* amorphous form of InGaZnO₄, O atom (bonded to 1 In and 2 Zn; 3.43 Å from the defect) at interstitial H (charge +1; as a hydroxyl; nearest metals In at 2.5 Å, Ga at 2.5 Å, Zn at 2.5 Å, In at 2.5 Å and In at 3.0 Å): DFT-r2SCAN (remark: not checked against measurements; a learned potential made the glass; without the cell's charged background, about 0.2 eV higher per unit of positive charge; with the core hole its sign may differ) initial-state O 1s binding-energy shift (relative to its element's mean in the defect-free film) -0.52 eV, initial-state O 1s binding-energy shift (relative to the same atom without the defect) 0.04 eV